First-principles data

rev-vdW-DF2 run on 3R-molybdenum(IV) selenide finished: volume = 20.5 Å³/atom
r²SCAN+rVV10 run on Pd2 Se1 [Pnma, #62], (1 1 1) surface plane finished: work function = 5.13 eV
r²SCAN+rVV10 run on Ag2CdGeTeS3 [Cm] finished: bulk modulus = 53 GPa
r²SCAN+rVV10 run on anti-ThCr2Si2-type Ce2BiO2 [I4/mmm, #139], (1 0 3) surface plane finished: surface energy = 0.89 J/m2
r²SCAN run on ordered W0.5Mo0.5 [Cmmm, #65], (0 0 1) surface plane finished: surface energy = 3.29 J/m2
a calculation of effective masses (r²SCAN on HSE06's structure, without spin-orbit coupling) run on SnB4O7 [Pmn21] finished: holes' distance to the next band at their edge = 0.34 eV
r²SCAN run on Ba2DyCu2CoO7 [Ima2] finished: mean surface energy of the equilibrium shape = 0.98 J/m², share of the equilibrium shape on its main form of face = 42 %, flatness of the equilibrium shape = 1.01, elongation of the equilibrium shape = 1.02, sphericity of the equilibrium shape = 0.95, formation energy of a 5 nm particle = -2.070 eV per atom
r²SCAN run on Hf2 In3 Zr3 [Immm, #71] finished: volume = 22.1 Å³/atom
r²SCAN, for its lowest face run on Y3In [P63/mmc] finished: surface energy = 0.99 J/m², work function = 3.30 eV
r²SCAN+rVV10 run on trirutile magnesium antimonate, (1 1 0) surface plane finished: semilocal electron affinity = 6.23 eV, semilocal ionisation energy = 8.39 eV
HSE06 run on Ge4(CO3)Cl6·H2O [P2_1/m, #11] finished: calculated least direct gap = 4.42 eV
r²SCAN+D4 run on Ag2 Br6 Hf1 [R-3, #148], (10-11) surface plane finished: surface energy = 0.17 J/m2
RPBE run on Ca3MgTe4 [Cmmm], (201) surface finished: adsorption energy of C by RPBE = 5.54 eV
an optimally tuned hybrid (PBE-based) run on CaGa4O7 [C2/c] finished: tuned share of exact exchange at short range = 29.3 %, spread of the Wannier function that it's tuned on = 1.00 Å²
r²SCAN+rVV10 run on Cr2 Mn1 Se4 [C2/m, #12] finished: density = 5.66 g/cm³, energy above competing phases = 17 meV/atom, cohesive energy = 3.97 eV/atom
r²SCAN+U run on CaMg14FeSi8O32 [P-1] finished: shear modulus = 79 GPa, Young's modulus = 197 GPa
revTPSS run on nickel digermanide [Cmce, #64] finished: density = 7.76 g/cm³, states at Fermi level = 0.38 per eV per atom
the study of a defect (r²SCAN+rVV10, against HSE06's band edges, with one trapped carrier's self-interaction removed) run on ordered Mg0.75Hg0.25Te [P-43m, #215], substitutional Tl on the Mg site (Tl_{Mg}) finished: defect's formation energy in mid-gap, under the growth that favours it = 0.49 eV
r²SCAN run on Hf1 N4 Ti4 [I4/m, #87] finished: formation energy = -1.76 eV/atom
r²SCAN run on La1 Ni2 Rh3 [P6/mmm, #191] finished: calculated band gap = 0.00 eV
PET-MAD, by classical dynamics run on Ga3 Zr2 [Fdd2, #43], element: Ga, temperature: 1200, vacancies: 2 finished: log10 of Ga's tracer diffusion coefficient (or its upper limit) at 1200 K with 2% of its sites empty, in dynamics under a universal potential = -7.34 cm²/s, activation energy of Ga's diffusion with 2% of its sites empty, in dynamics under a universal potential = 0.55 eV
HSE06 run on olivine-type LiMgAsO4 finished: calculated least direct gap = 5.81 eV
r²SCAN run on Ca3 Cd3 Ga8 [Immm, #71], (0 1 1) surface plane finished: surface energy = 0.81 J/m2
r²SCAN+rVV10 run on Al1 Cu1 S1 Te1 [I2_12_12_1, #24] finished: density = 4.65 g/cm³, energy above competing phases = 71 meV/atom, cohesive energy = 3.97 eV/atom